Simulation summary

| compound | system | method | result |
|---|---|---|---|
| gaseous TeO2Cl2⁺ | doublet, cation of: dichlorodioxotellurium | ωB97X-D3(BJ) | highest Hirshfeld spin population on one O atom 0.93; Hirshfeld spin population on each Cl atom 0.00 |
| gaseous WO2Cl2⁺ | doublet, cation of: dichlorodioxotungsten | ωB97X-D3(BJ) | highest Hirshfeld spin population on one O atom 0.84; Hirshfeld spin population on each Cl atom -0.01 |
| gaseous butyrolactone⁺ | doublet, cation of: γ-butyrolactone | ωB97X-D3(BJ) | highest Hirshfeld spin population on one O atom 0.79; Hirshfeld spin population on the C atom that bears no H 0.05; lowest Hirshfeld spin population on one CH2 group 0.00; highest Hirshfeld spin population on one CH2 group 0.09 |
| gaseous IrO2F2 | name: difluorodioxoiridium | ωB97X-D3(BJ) | highest Hirshfeld spin population on one O atom 0.38; Hirshfeld spin population on each F atom -0.02 |